Calculated properties

homogeneous gas reaction Ta(CH3)3Cl2 + SiH2 → Ta(SiH2Cl)(CH3)3Cl (bond insertion) by PW6B95-D3(BJ)//ωB97X-D3(BJ) (remark: the same calculation in ωB97M-V missed its lab check on transition metals' reaction enthalpies; the bond is only partly broken in the product) -> ΔH_rxn at 298 K -160.1 kJ/mol
gas-phase reaction Se(OiPr)2 → Se(OH)(OiPr) + propene by CCSD(T)//PBE0-D3(BJ) (remark: not checked against measurements) -> enthalpy of reaction at 298 K 73.2 kJ/mol
gas-phase reaction RuOF3 → RuOF2 + F by CCSD(T)//PBE0-D3(BJ) (remark: not checked against measurements; a ground state's spin is unsure) -> enthalpy of reaction at 298 K 273.4 kJ/mol
gas-phase reaction TiCl3(OtBu) → TiCl3(OH) + Me2C=CH2 by PBE0-D3(BJ) (remark: not checked against measurements) -> enthalpy of reaction at 298 K 99.8 kJ/mol, reaction entropy change at 298 K, 1 bar 185 J/(mol K)
gas-phase silylation reaction SiBr4 + SiH4 → SiH3SiBr3 + HBr by r²SCAN-D4//ωB97X-D3(BJ) (remark: not checked against measurements) -> ΔH_rxn at 298 K 70.8 kJ/mol
gas-phase reaction CH3C(CH3)NC(CH3)O → CH3C(CH3)NCO + CH3 by CCSD(T)//PBE0-D3(BJ) -> enthalpy of reaction at 298 K 313.1 kJ/mol
gas-phase reaction SiH2I2 → SiH2I + I by ωB97M(2)//PBE0-D3(BJ) (remark: not checked against measurements) -> enthalpy of reaction at 298 K 302.0 kJ/mol
gas-phase silylation reaction TiF4 + SiH4 → Ti(SiH3)F3 + HF by CCSD(T)//ωB97X-D3(BJ) (remark: not checked against measurements) -> ΔH_rxn at 298 K 187.9 kJ/mol
gas-phase abstraction from Nb(CH3O)5 by atomic hydrogen to form Nb(CH3O)4(HCHO) and H2 by r²SCAN-D4//ωB97X-D3(BJ) (remark: the same calculation in ωB97M-V missed its lab check on transition metals' reaction enthalpies) -> ΔH_rxn at 298 K -65.1 kJ/mol
gas-phase reaction SnMe3(iBu) → SnHMe3 + Me2C=CH2 by CCSD(T)//PBE0-D3(BJ) (remark: not checked against measurements) -> enthalpy of reaction at 298 K 91.7 kJ/mol
the gas-phase abstraction Cu(iPr-amd) + CH3 → Cu(CH3CH(CH2)NC(CH3)NCH(CH3)CH3) + CH4, iPr-amd: N,N'-diisopropylacetamidinate by ωB97M-V//ωB97X-D3(BJ) (remark: this method missed its lab check on transition metals' reaction enthalpies) -> ΔH_rxn at 298 K -40.9 kJ/mol, Gibbs free energy change for the reaction at 100 °C and 1 bar -33.6 kJ/mol, Gibbs free energy change for the reaction at 200 °C and 1 bar -31.5 kJ/mol, Gibbs free energy change for the reaction at 300 °C and 1 bar -29.4 kJ/mol, Gibbs free energy change for the reaction at 400 °C and 1 bar -27.3 kJ/mol
the gas-phase oxidative addition Rh(C2H4)(acac) + Si2H6 → Rh(C2H4)(SiH3)2(acac), acac: acetylacetonate by PW6B95-D3(BJ)//ωB97X-D3(BJ) (remark: the same calculation in ωB97M-V missed its lab check on transition metals' reaction enthalpies; the bond is only partly broken in the product) -> ΔH_rxn at 298 K -182.6 kJ/mol